DFT results

crystal  space group  system  experiment  method  remark  surface energy [J/m2]
(110)-oriented B3 AlAs surface  -  10.1 Å slab  -  PET-OMat-S (machine-learned potential)  -  0.7
(11-20)-oriented CoFe surface  P-6m2  5.0 Å slab  -  MACE-MPA-0 (machine-learned potential)  -  2.3
TiTaSi4  F222  (110) surface, 8.3 Å film  -  r2SCAN  -  2.6
(11-20)-oriented InGaNAs surface  P3m1  5.6 Å slab  -  PBEsol  doubtful: it includes the strain energy of another functional's geometry  0.3
(100)-oriented BaAl4 surface  I4/mmm  9.1 Å slab  -  PBE  -  0.8
(11-20)-oriented AuGaTe2 surface  R3m  6.8 Å slab  -  PET-OMat-S (machine-learned potential)  -  0.1
TaAl  R-3m  (11-20) surface, 8.8 Å film  -  PET-OMat-S (machine-learned potential)  -  1.8
(110)-oriented cubic AlN surface  F-43m  4.6 Å slab  -  r2SCAN  doubtful: it includes the strain energy of another functional's geometry  2.6
(11-20)-oriented InBSb2 surface  P3m1  4.0 Å slab  -  PET-MAD-S 1.6 (machine-learned potential)  -  0.3
(100)-oriented PtGe2 surface  Pnnm  5.8 Å slab  -  PBE  doubtful: it includes the strain energy of another functional's geometry  1.5
(11-20)-oriented Sn2GeSeTe2 surface  P3m1  8.7 Å slab  -  PET-OMat-S (machine-learned potential)  -  0.2
Hf3ZrN4  Imm2  (100) surface, 7.9 Å film  -  PBE  -  2.5
(11-20)-oriented InBP2 surface  R3m  7.4 Å slab  -  WC  -  0.3
(11-20)-oriented CdZnS2 surface  R3m  4.0 Å slab  -  WC  -  0.4
(001)-oriented FeSi-type AlPt surface  -  7.3 Å slab  -  r2SCAN  doubtful: it includes the strain energy of another functional's geometry  1.5
GaAlO3  R3c  (11-20) surface, 7.4 Å film  -  MACE-MPA-0 (machine-learned potential)  -  1.5
(001)-oriented Ta2NbSi6 surface  C222  19.8 Å slab  -  SevenNet-0 (machine-learned potential)  -  1.6
(110)-oriented NiCu surface  Pm-3m  9.8 Å slab  -  PET-OMat-S (machine-learned potential)  -  1.9
(001)-oriented B1 PbS surface  -  9.0 Å slab  -  PBEsol  doubtful: it includes the strain energy of another functional's geometry  0.3
(110)-oriented TiSnS4 surface  Imma  5.0 Å slab  -  PBE  doubtful: it includes the strain energy of another functional's geometry  0.2
(110)-oriented SiO2 surface  I-4  18.8 Å slab  SiO2 (phase not stated): mean surface energy = 0.287 J/m² (surface free energy in vacuo)  MACE-MPA-0 (machine-learned potential)  doubtful  1.6
(010)-oriented GeSi4C surface  Cm  7.2 Å slab  -  PBE  -  1.2
(001)-oriented B20 CoSi surface  P213  6.6 Å slab  -  PBEsol  -  2.2
(11-20)-oriented InScZnO4 surface  R3m  5.1 Å slab  -  r2SCAN  doubtful: it includes the strain energy of another functional's geometry  1.3
(001)-oriented MgAl surface  P2/m  22.7 Å slab  -  PBEsol  -  0.7
(11-20)-oriented LaNi2Si surface  R-3m  8.0 Å slab  -  SevenNet-0 (machine-learned potential)  -  1.0
(11-20)-oriented hexagonal WN surface  P-6m2  9.9 Å slab  -  r2SCAN  -  1.9
(11-20)-oriented Ga3AsSb2 surface  P3m1  6.4 Å slab  -  PBE  -  0.5
(11-20)-oriented PtAuIn4 surface  R-3m  7.0 Å slab  -  r2SCAN  doubtful: it includes the strain energy of another functional's geometry  0.8
(110)-oriented zinc-blende CuBr surface  -  10.1 Å slab  -  LDA  -  0.2
(100)-oriented MoP2 surface  C2/m  3.7 Å slab  -  LDA  doubtful: it includes the strain energy of another functional's geometry  1.8
(11-20)-oriented PtCoO2 delafossite surface  -  7.1 Å slab  -  PBE  -  1.5